{"compound": "gamma''-NbNi3", "space_group": "I4/mmm", "system": "+1% uniaxial strain along [110], other dimensions held", "method": "r²SCAN+SOC", "density of states within about 0.2 eV of the Fermi energy [states/eV per atom]": 0.403, "average vF [10⁵ m/s]": 4.145, "strain energy [meV atom⁻¹]": 1.361, "uniaxial stress σ (positive in tension) [GPa]": 3.589}
{"compound": "seleninyl fluoride", "space_group": "P1, triclinic", "method": "PET-OMat-S+D3(BJ) (machine-learned potential)", "remark": "without LO-TO splitting", "highest phonon wavenumber at q = 0 (without LO–TO splitting) [1/cm]": 959}
{"compound": "B₅N₂P₂As", "space_group": "Cm, monoclinic", "method": "r2SCAN meta-GGA", "electron effective mass m* [m0]": 0.34}
{"compound": "Rh2Cu", "space_group": "I4/mmm", "method": "DFT-LDA", "volume [Å³ per atom]": 12.6}
{"compound": "Ag₂CdSiSe₄", "space_group": "I-42m, tetragonal", "system": "under uniaxial strain of -1% in the [001] direction", "method": "HSE06 hybrid DFT", "lowest q = 0 optical phonon frequency ν_opt (minus sign if imaginary) [1/cm]": 33.11}
{"compound": "In₃GaS₄", "space_group": "R3m, rhombohedral", "system": "cell parameters taken from In₃GaSe₄", "method": "r²SCAN+D3(BJ)", "calculated energy band gap [eV]": 0.87}
{"compound": "Sc₂InN₃", "space_group": "P-3m1, trigonal", "system": "biaxially strained by -2.4% in the (0001) plane", "method": "TM", "strain energy [meV atom⁻¹]": 21.59, "average of the two in-plane principal stresses (tension taken as positive) [GPa]": -11.96}
{"compound": "Hf₂CSi", "space_group": "Pmn2₁, orthorhombic", "method": "DFT (PBEsol)", "density of states within about 0.2 eV of the Fermi energy [states/eV per atom]": 0.444, "Hill-averaged shear modulus GH [GPa]": 61.04, "Hill-averaged Young's modulus [GPa]": 141.3, "polycrystalline Poisson's ratio ν (Hill average)": 0.157, "polycrystalline longitudinal sound velocity [km/s]": 3.754, "speed of sound (shear waves, polycrystal) [km/s]": 2.394}